Calculated properties

bare Si(100)-p(2×2) surface with asymmetric dimers, one impact of a neutral 25 eV Ne atom, normal incidence, impact line 1.79 Å from a top Si atom and 0.84 Å from another Si atom 1.4 Å below the top, slab at 0 K, at peak force on the projectile / DFT-r2SCAN (remark: not checked against measurements; one trajectory, not a mean) / potential energy (relative to the slab at rest and the projectile far away): 8.48 eV
amorphous SiO2 with 2.1 OSiMe3 and 2.1 OH per nm², one impact of a neutral 50 eV Ar atom, incident along the normal, aimed at a point 0.1 Å from the highest Si atom, on a line that passes 1.55 Å from H 1.8 Å above the top and 1.67 Å from H 1.9 Å above the top, slab at 0 K, at the moment of the greatest force on the projectile / DFT-r2SCAN (remark: not checked against measurements; one trajectory, not a mean; a learned potential made the glass) / potential energy (relative to the slab at rest and the projectile far away): 26.32 eV